Q: What does MACE-MPA-0+D3(BJ) (machine-learned potential) give for Ba2CaPbTi4O12 (Fmm2) (remark: doubtful: the cell and its end members may not have kept one structure)?
A: The energy of mixing from BaPbTi2O6 and BaCaTi2O6 in the Pmm2 structure is -0.253 meV/atom.